| Crystal | Space group | Functional | Result |
|---|---|---|---|
| CsTl₂LaBr₆ (cesium thallium lanthanum bromide) | R3 | r2SCAN with spin–orbit coupling | spin-splitting energy ΔE (VB) 9 meV; spin-splitting parameter α of the valence band 0.14 eV Å; spin-splitting energy ΔE (CB) 74 meV |
| PdPtSe₄ (palladium platinum selenide) | C2/m | r2SCAN+rVV10 | λ at the reflectance dip 740 nm; reflectance at the dip 56 % |